Calculations on BaNbSbO6 in P312 with DFT-HSE06 yield a computed band gap Eg of 4.08 eV.
With vdW-DF-cx, we obtain for CdO2Sr2Te2Zn in P3m1 an electron effective mass m* of 0.19 m_e.